Computed values

the TiNiSn (110)/CuGaS2 (110) heterojunction was studied in r2SCAN+rVV10 with HSE06 band edges, where its VBO (TiNiSn − CuGaS2) equals 0.489 eV and its CBO (TiNiSn − CuGaS2) equals -1.10 eV. Within r2SCAN+rVV10 with HSE06 band edges, I-42m Cu2ZnSiTe4(110) on Pnma CaZrO3(001) is found to have a VBO (Cu2ZnSiTe4 − CaZrO3) of 2.70 eV and a CBO (Cu2ZnSiTe4 − CaZrO3) of -2.05 eV. Within r2SCAN+rVV10, Ba2OTe (001) covered by ZnSe (100) is found to have an interface separation energy of 0.537 J m-2, a shortest interatomic distance across the interface of 2.66 angstrom and a dipole-induced potential shift at the interface of 1.79 eV. Within r2SCAN+rVV10, Pm-3m CsBr(110) on Fm-3m MgO(100), fit 2 is found to have an interface separation energy of 0.327 J m-2, a shortest interatomic distance across the interface of 3.09 angstrom and a dipole-induced potential shift at the interface of -0.200 eV. Si (111) covered by Ba3As2O8 (0001) was studied in r2SCAN+rVV10, where its shortest interatomic distance across the interface equals 3.52 angstrom. Within r2SCAN+rVV10 with HSE06 band edges, the Bi4Ge3O12 (100)/Cu2ZnSnS4 (100) heterojunction is found to have a VBO (Bi4Ge3O12 − Cu2ZnSnS4) of -2.23 eV and a CBO (Bi4Ge3O12 − Cu2ZnSnS4) of 1.02 eV. hexagonal MoTe2 (0001) covered by KrF2 (101) was studied in r2SCAN+rVV10, where its interface separation energy equals 0.530 J m-2, its shortest interatomic distance across the interface equals 1.93 angstrom and its dipole-induced potential shift at the interface equals 3.23 eV. Mg(OH)2 on SbI3 was studied in r2SCAN+rVV10, where its interfacial binding energy (E_b) equals 10.9 meV/Å^2, its vdW gap width equals 2.53 angstrom and its interface dipole (ID) equals -0.136 eV. Within DFT-r2SCAN, cubic AlTb3 (space group Pm-3m, cubic) is found to have a modulus of elasticity in shear of 35 GPa and an E of 86 GPa. Within r2SCAN+rVV10, a vertical BiITe/PtTeS heterostructure of monolayers is found to have an interfacial binding energy (E_b) of 14.0 meV/Å^2, a vdW gap width of 3.36 angstrom and an interface dipole (ID) of -0.341 eV. When Al on SiO2 (amorphous) is measured, the Schottky barrier for electrons is 3.2 eV (film, thermally grown oxide). Al (111)/SiO2 (101) [I-42d], lattice match 2 was studied in r2SCAN+rVV10 with HSE06 band edges (remark: this method failed a lab check: a barrier's change between two metals on one substrate), where its Schottky barrier to the conduction band equals 2.70 eV and its Schottky barrier to the valence band equals 5.13 eV. the LiBr (110)/MgH2 (100) heterojunction, lattice match 3 was studied in r2SCAN+rVV10 with HSE06 band edges, where its VBO (LiBr − MgH2) equals -0.243 eV and its CBO (LiBr − MgH2) equals 1.01 eV. Within r2SCAN+rVV10, P63/mmc Zr2InN(0001) on P63/mmc Mg(0001), fit 2 is found to have an interface separation energy of 2.99 J m-2, a shortest interatomic distance across the interface of 3.18 angstrom and a work function difference (Zr2InN minus Mg) of 0.795 eV. the LaOCl (001)/SrTiO3 (100) heterojunction was studied in r2SCAN+rVV10 with HSE06 band edges, where its VBO (LaOCl − SrTiO3) equals -1.51 eV and its CBO (LaOCl − SrTiO3) equals 0.757 eV. Within r2SCAN+rVV10 with HSE06 band edges, WC (11-20)/ScAlN2 (100) [wurtzite (11-20)], lattice match 2 (remark: this method failed a lab check: a barrier's change between two metals on one substrate) is found to have a Schottky barrier to the conduction band of 1.91 eV and a Schottky barrier to the valence band of 2.30 eV. CuAu-I ordered As2GaIn was studied in r2SCAN+rVV10, where its incompressibility equals 66 GPa. Within DFT-r2SCAN, InGaAs2 (110) covered by Lu is found to have an energy per unit interface area of -3.70 J m-2. WN (0001) covered by Co2B (101) was studied in r2SCAN+rVV10, where its interface separation energy equals 6.27 J m-2, its shortest interatomic distance across the interface equals 2.24 angstrom and its work function difference (Co2B minus WN) equals -0.796 eV. a vertical PbI2/WSeTe heterostructure of monolayers was studied in r2SCAN+rVV10 with HSE06 band edges, where its CBO (PbI2 − WSeTe) equals -1.08 eV. the Ba3V2O8 (0001)/Si (111) heterojunction was studied in r2SCAN+rVV10 with HSE06 band edges, where its VBO (Ba3V2O8 − Si) equals -1.17 eV and its CBO (Ba3V2O8 − Si) equals 3.06 eV. Within r2SCAN+rVV10, Ca2SnO4 (010) covered by SnS2 (0001) is found to have an interface separation energy of 0.485 J m-2, a shortest interatomic distance across the interface of 2.90 angstrom and a dipole-induced potential shift at the interface of 1.08 eV. Within r2SCAN+rVV10 with HSE06 band edges, the Ag2ZnSiS4 (010)/Cs2HgO2 (101) heterojunction is found to have a VBO (Ag2ZnSiS4 − Cs2HgO2) of -2.32 eV and a CBO (Ag2ZnSiS4 − Cs2HgO2) of -2.75 eV. Within HSE06 + SOC, the interface of Zn0.1875Cd0.8125Se with Zn0.1875Cd0.8125S0.9375Se0.0625 on a (001) InP substrate is found to have a CBO (Zn0.1875Cd0.8125S0.9375Se0.0625 − Zn0.1875Cd0.8125Se) of 0.136 eV, a VBO (Zn0.1875Cd0.8125Se − Zn0.1875Cd0.8125S0.9375Se0.0625) of 0.511 eV, a calculated band gap E_g of Zn0.1875Cd0.8125Se of 1.46 eV and a calculated band gap E_g of Zn0.1875Cd0.8125S0.9375Se0.0625 of 2.10 eV. Within DFT-r2SCAN, AlGaSb2 (001) covered by TiSi2 is found to have an energy per unit interface area of 1.22 J m-2.